First-principles data

At the DD-PBE0 on HSE06 geometries level, the C–Mg complex (CB–MgB) in h-BN in P63/mmc (q = +1, S = 1/2, approximately C1 symmetry, experimental lattice) shows a net unpaired spin on all boron atoms combined of 0.02 electrons, a net unpaired spin on all carbon atoms combined of 0.00 electrons, a net unpaired spin on all magnesium atoms combined of 0.00 electrons and a net unpaired spin on all nitrogen atoms combined of 0.98 electrons.